Simulation summary

Calculations on Rb1 S2 Sc1 in P6_3/mmc with r2SCAN meta-GGA yield an electron band mass of 0.71 mₑ. Calculations on Ag1 Cl1 H2 O1 in Pmma with MGGAC (remark: doubtful) yield an orientationally averaged effective hole mass (harmonic average) of 1.160 mₑ.